Calculations on HfZr2TiN4 (space group Pmm2) (Pmm2 order with 46% unlike pairs) with PW91 (remark: doubtful: it includes the strain energy of another functional's geometry) yield a relative energy vs. the Pmm2 ordering with 62% heteroatomic pairs of -9.788 meV per atom.